Simulation summary

Zr_Ni at the Σ5 (210)[001] STGB of CsCl-type NiAl, solute concentration at the boundary of 1 atom/0.73 nm² by RPBE (remark: not checked against measurements; a lower, rearranged form isn't counted) -> Rice-Wang change in the work of separation per solute atom (negative if embrittling) (solute at its most stable site on either fracture surface) -1.27 eV
arsenic substituted for silicon at the (114)[11̄0] symmetrical tilt grain boundary in C11b-structured MoSi₂, solute concentration at the boundary of 1 atom/0.81 nm² by RPBE (remark: not checked against measurements; the fracture surfaces are metastable) -> Rice-Wang change in the work of separation per solute atom (negative if embrittling) (solute left where the cleavage finds it) -0.44 eV
S at the Σ5 (210)[001] symmetric tilt grain boundary in fcc Ag, one solute atom per 0.75 nm² by DFT-PBEsol (remark: only its sign in r2SCAN was checked against measurements) -> Rice-Wang change in the work of separation per solute atom (negative if embrittling) (solute at its most stable site on either fracture surface) -0.83 eV
P-for-Al substitution at the CSL interface of Al₃Sc(111) and N-terminated TiN(111), Γ = 1/0.87 atoms/nm², 1:4 interface supercell, twisted by 0°, TiN lattice strained -3.4% and -3.4% by DFT (r2SCAN) (remark: this method missed its lab check; an idealized interface, with no sites tried inside the TiN; the conductor would break within itself first) -> Rice-Wang change in the work of separation per solute atom (negative if embrittling) (solute on the Al3Sc fracture surface) -0.93 eV, change in the work of separation per area (solute on the Al3Sc fracture surface) -0.17 J/m²
Si at the coincidence-site interface formed by joining Cu(111) to Ru(0001), area per solute 0.72 nm², surface cell ratio 13:12, relative rotation 16.1°, residual Ru strain -2.7% / -2.7% by DFT-PBEsol (remark: the same calculation in r2SCAN missed its lab check; an idealized interface, with no sites tried inside the Ru; the conductor would break within itself first) -> Rice-Wang change in the work of separation per solute atom (negative if embrittling) (solute on the Ru fracture surface) 0.26 eV
interstitial N at the coincidence interface of B20 CoSi(001) with TiN(001), Γ = 1/0.77 atoms/nm², 4:9 interface supercell, twisted by 0°, TiN lattice strained -2.4% and -2.4% by DFT (r2SCAN) (remark: this method missed its lab check; an idealized interface, with no sites tried inside the TiN; the host has moments that may be an artifact; the interface was relaxed in a higher electronic state) -> Rice-Wang change in the work of separation per solute atom (negative if embrittling) (solute on the TiN fracture surface) 1.55 eV, change in the work of separation per area (solute on the TiN fracture surface) 0.32 J/m²
Si at a Σ = 5 (001) twist boundary in fcc Rh, solute concentration at the boundary of 1 atom/0.72 nm² by DFT-PBEsol (remark: only its sign in r2SCAN was checked against measurements) -> Rice-Wang change in the work of separation per solute atom (negative if embrittling) (solute left where the cleavage finds it) 0.02 eV
Cl substituting for Al at the Σ3 (111)[11̄0] symmetric tilt grain boundary in IrAl with the CsCl structure, solute concentration at the boundary of 1 atom/0.62 nm² by DFT (r2SCAN) (remark: not checked against measurements; the fracture surfaces are metastable) -> Rice-Wang change in the work of separation per solute atom (negative if embrittling) (solute at its most stable site on either fracture surface) -3.64 eV, change in the work of separation per area (solute at its most stable site on either fracture surface) -0.94 J/m², free-surface segregation energy from a substitutional site in bulk IrAl (negative if bound) (solute at its most stable site on either fracture surface) -5.77 eV
N at the coincidence interface of Ir(111) with N-terminated wurtzite AlN(000-1), Γ = 1/0.77 atoms/nm², 4:3 interface supercell, twisted by 30°, AlN lattice strained 1% and 1% by DFT-PBEsol (remark: the same calculation in r2SCAN missed its lab check; an idealized interface, with no sites tried inside the AlN; includes a transfer of charge that parted faces wouldn't have) -> Rice-Wang change in the work of separation per solute atom (negative if embrittling) (solute on the AlN fracture surface) -1.62 eV
Al at the Mo Σ3 (111) symmetric tilt GB with [11̄0] tilt axis (bcc), solute concentration at the boundary of 1 atom/0.69 nm² by DFT-PBEsol (remark: only its sign in r2SCAN was checked against measurements) -> Rice-Wang change in the work of separation per solute atom (negative if embrittling) (solute at its most stable site on either fracture surface) -0.55 eV
Ru at the coincidence interface of Mo(110) with O-terminated α-quartz SiO2(0001), one solute atom per 1.19 nm², matched at 17:6 surface cells, rotated by 4.7°, SiO2 strained by -0.9% and -4.3% by DFT (r2SCAN) (remark: this method missed its lab check; an idealized interface, with no sites tried inside the SiO2; the partner has distorted; the conductor would break within itself first; the fracture surfaces are metastable; the bare oxygen-rich face may have a lower form) -> Rice-Wang change in the work of separation per solute atom (negative if embrittling) (solute on the Mo fracture surface) -1.31 eV, change in the work of separation per area (solute on the Mo fracture surface) -0.18 J/m²
S substituting for Si at the coincidence interface of Si-terminated CoSi2(111) with bcc Ta(110), one solute atom per 1.22 nm², matched at 5:8 surface cells, rotated by 24.7°, Ta strained by 0.5% and -1.5% by DFT-PBEsol (remark: the same calculation in r2SCAN missed its lab check; an idealized interface, with no sites tried inside the Ta; the conductor would break within itself first) -> Rice-Wang change in the work of separation per solute atom (negative if embrittling) (solute on the CoSi2 fracture surface) -0.93 eV
interstitial C at the coincidence interface of Si-terminated NiSi2(111) with Ta-terminated WC-type TaN(0001), one solute atom per 0.88 nm², matched at 7:12 surface cells, rotated by 10.9°, TaN strained by -1% and -1% by DFT (r2SCAN) (remark: this method missed its lab check; an idealized interface, with no sites tried inside the TaN; the host has moments that may be an artifact; the conductor would break within itself first) -> Rice-Wang change in the work of separation per solute atom (negative if embrittling) (solute on the TaN fracture surface) -1.11 eV, change in the work of separation per area (solute on the TaN fracture surface) -0.20 J/m²
Co in hcp Ru at the symmetric tilt grain boundary with boundary plane (101̄3) and rotation axis [12̄10], solute concentration at the boundary of 1 atom/0.67 nm² by RPBE (remark: only its sign in r2SCAN was checked against measurements) -> Rice-Wang change in the work of separation per solute atom (negative if embrittling) (solute at its most stable site on either fracture surface) -0.25 eV
B at the Cu Σ3 (112)[11̄0] symmetric tilt GB (fcc), solute concentration at the boundary of 1 atom/0.63 nm² by DFT (r2SCAN) (remark: only its sign was checked against measurements) -> Rice-Wang change in the work of separation per solute atom (negative if embrittling) (solute at its most stable site on either fracture surface) 0.29 eV, change in the work of separation per area (solute at its most stable site on either fracture surface) 0.07 J/m²
Co_Ru at the Σ5 (310)[001] STGB of CsCl-type RuAl, solute concentration at the boundary of 1 atom/0.84 nm² by DFT (r2SCAN) (remark: not checked against measurements; the host has moments that may be an artifact) -> Rice-Wang change in the work of separation per solute atom (negative if embrittling) (solute at its most stable site on either fracture surface) -0.61 eV, change in the work of separation per area (solute at its most stable site on either fracture surface) -0.12 J/m², free-surface segregation energy from a substitutional site in bulk RuAl (negative if bound) (solute at its most stable site on either fracture surface) -0.75 eV
H at the Rh/SiO₂ coincidence phase boundary, (111) plane of Rh against the O-terminated (0001) plane of α-quartz SiO₂, Γ = 1/0.81 atoms/nm², 13:4 interface supercell, twisted by 13.9°, SiO₂ lattice strained -1.5% and -1.5% by DFT-PBEsol (remark: the same calculation in r2SCAN missed its lab check; an idealized interface, with no sites tried inside the SiO2; the fracture surfaces are metastable; the bare oxygen-rich face may have a lower form) -> Rice-Wang change in the work of separation per solute atom (negative if embrittling) (solute on the Rh fracture surface) 0.26 eV
boron at the Σ9 (221)[11̄0] symmetric tilt grain boundary in fcc iridium, solute concentration at the boundary of 1 atom/0.89 nm² by DFT-PBEsol (remark: only its sign in r2SCAN was checked against measurements) -> Rice-Wang change in the work of separation per solute atom (negative if embrittling) (solute at its most stable site on either fracture surface) 0.17 eV
Co substitution for Ti at the (011) TB of C54 TiSi₂, Γ = 1/1.13 atoms/nm², orthorhombic axes labelled so that a < b < c by DFT (r2SCAN) (remark: not checked against measurements) -> Rice-Wang change in the work of separation per solute atom (negative if embrittling) (solute at its most stable site on either fracture surface) -1.73 eV, change in the work of separation per area (solute at its most stable site on either fracture surface) -0.24 J/m², free-surface segregation energy from a substitutional site in bulk TiSi2 (negative if bound) (solute at its most stable site on either fracture surface) -1.70 eV
C at the Cu(111)/3C-SiC(111) coincidence interface with Si-terminated SiC, Γ = 1/0.72 atoms/nm², 13:9 interface supercell, twisted by 13.9°, SiC lattice strained -1.4% and -1.4% by RPBE (remark: the same calculation in r2SCAN missed its lab check; an idealized interface, with no sites tried inside the SiC; the conductor would break within itself first; includes a transfer of charge that parted faces wouldn't have) -> Rice-Wang change in the work of separation per solute atom (negative if embrittling) (solute on the SiC fracture surface) -1.78 eV
Ta at the coincidence interface of Ru(0001) with TiN(001), one solute atom per 1.01 nm², matched at 16:11 surface cells, rotated by 4.3°, TiN strained by 3.1% and -0.2% by DFT (r2SCAN) (remark: this method missed its lab check; an idealized interface, with no sites tried inside the TiN) -> Rice-Wang change in the work of separation per solute atom (negative if embrittling) (solute on the TiN fracture surface) 5.21 eV, change in the work of separation per area (solute on the TiN fracture surface) 0.82 J/m²
Al substituting for Ti at the coincidence interface of C54 TiSi2(001) with two sheets of graphene, one solute atom per 0.59 nm², matched at 1:4 surface cells, rotated by 0.1°, graphene strained by -2.8% and -3.4%, with a the shortest axis and c the longest by r2SCAN+rVV10 (remark: the same calculation in r2SCAN missed its lab check; an idealized interface, with no sites tried inside the graphene) -> Rice-Wang change in the work of separation per solute atom (negative if embrittling) (solute on the TiSi2 fracture surface) -0.69 eV, change in the work of separation per area (solute on the TiSi2 fracture surface) -0.19 J/m²
Si at the Rh(111)/TaN(0001) coincidence interface with N-terminated WC-type TaN, Γ = 1/1.00 atoms/nm², 16:13 interface supercell, twisted by 13.9°, TaN lattice strained 1.5% and 1.5% by DFT (r2SCAN) (remark: this method missed its lab check; an idealized interface, with no sites tried inside the TaN; the host has moments that may be an artifact; the fracture surfaces are metastable) -> Rice-Wang change in the work of separation per solute atom (negative if embrittling) (solute on the TaN fracture surface) 0.14 eV, change in the work of separation per area (solute on the TaN fracture surface) 0.02 J/m²
carbon at the commensurate interface between Cu(111) and the Ta-terminated (0001) surface of trigonal Ta₂N, Γ = 1/0.72 atoms/nm², 13:9 interface supercell, twisted by 13.9°, Ta₂N lattice strained -1.2% and -1.2% by RPBE (remark: the same calculation in r2SCAN missed its lab check; an idealized interface, with no sites tried inside the Ta2N; the conductor would break within itself first) -> Rice-Wang change in the work of separation per solute atom (negative if embrittling) (solute on the Ta2N fracture surface) -0.78 eV
Mn at the Rh(111)/TiN(111) coincidence interface with Ti-terminated TiN, Γ = 1/1.00 atoms/nm², 16:13 interface supercell, twisted by 13.9°, TiN lattice strained -0.4% and -0.4% by RPBE (remark: the same calculation in r2SCAN missed its lab check; an idealized interface, with no sites tried inside the TiN; the conductor would break within itself first) -> Rice-Wang change in the work of separation per solute atom (negative if embrittling) (solute on the Rh fracture surface) -0.07 eV
phosphorus at the coincidence-lattice interface of molybdenum (110) with the nitrogen-terminated (111) face of TiN, Γ = 1/0.98 atoms/nm², 14:13 interface supercell, twisted by 0.8°, TiN lattice strained 0.2% and -2.7% by RPBE (remark: the same calculation in r2SCAN missed its lab check; an idealized interface, with no sites tried inside the TiN; the fracture surfaces are metastable) -> Rice-Wang change in the work of separation per solute atom (negative if embrittling) (solute on the TiN fracture surface) -1.59 eV
interstitial B segregated to the tetragonal WSi₂(110)/TiN(111) interface with Ti termination of the TiN, Γ = 1/0.71 atoms/nm², 4:9 interface supercell, twisted by 0.2°, TiN lattice strained 1.2% and 0.4% by RPBE (remark: the same calculation in r2SCAN missed its lab check; an idealized interface, with no sites tried inside the TiN; the conductor would break within itself first) -> Rice-Wang change in the work of separation per solute atom (negative if embrittling) (solute on the WSi2 fracture surface) -0.29 eV
Mo at the Ru(0001)/Ta-terminated WC-type TaN(0001) coincidence interface, Γ = 1/1.01 atoms/nm², 16:13 interface supercell, twisted by 13.9°, TaN lattice strained 2.2% and 2.2% by RPBE (remark: the same calculation in r2SCAN missed its lab check; an idealized interface, with no sites tried inside the TaN; the conductor would break within itself first) -> Rice-Wang change in the work of separation per solute atom (negative if embrittling) (solute on the TaN fracture surface) 0.88 eV
interstitial H at the coincidence interface of C54 TiSi2(001) with Si-terminated 3C-SiC(111), a single solute atom per 0.59 nm², 3:7 in-plane cell ratio, misoriented by 10.7°, SiC strained 1.6%/1%, shortest axis taken as a and longest as c by DFT (r2SCAN) (remark: this method missed its lab check; an idealized interface, with no sites tried inside the SiC) -> Rice-Wang change in the work of separation per solute atom (negative if embrittling) (solute on the TiSi2 fracture surface) -0.49 eV, change in the work of separation per area (solute on the TiSi2 fracture surface) -0.13 J/m²
interstitial N at the coincidence interface of B20 CoSi(001) with Ta-terminated WC-type TaN(0001), Γ = 1/1.54 atoms/nm², 8:21 interface supercell, twisted by 0°, TaN lattice strained -0.5% and -1.5% by DFT (r2SCAN) (remark: this method missed its lab check; an idealized interface, with no sites tried inside the TaN; the host has moments that may be an artifact; the interface was relaxed in a higher electronic state; the conductor would break within itself first) -> Rice-Wang change in the work of separation per solute atom (negative if embrittling) (solute on the TaN fracture surface) -1.83 eV, change in the work of separation per area (solute on the TaN fracture surface) -0.19 J/m²
Ti at the coincidence interface of Mo(110) with β-Si3N4(0001), one solute atom per 1.05 nm², matched at 15:2 surface cells, rotated by 19.5°, Si3N4 strained by 3.6% and 1.5% by DFT (r2SCAN) (remark: this method missed its lab check; an idealized interface, with no sites tried inside the Si3N4) -> Rice-Wang change in the work of separation per solute atom (negative if embrittling) (solute on the Mo fracture surface) 0.58 eV, change in the work of separation per area (solute on the Mo fracture surface) 0.09 J/m²
F at the Ir(111)/TaN(0001) coincidence interface with Ta-terminated WC-type TaN, Γ = 1/1.02 atoms/nm², 16:13 interface supercell, twisted by 13.9°, TaN lattice strained 2.7% and 2.7% by DFT (r2SCAN) (remark: this method missed its lab check; an idealized interface, with no sites tried inside the TaN; the host has moments that may be an artifact; the conductor would break within itself first) -> Rice-Wang change in the work of separation per solute atom (negative if embrittling) (solute on the Ir fracture surface) -0.10 eV, change in the work of separation per area (solute on the Ir fracture surface) -0.02 J/m²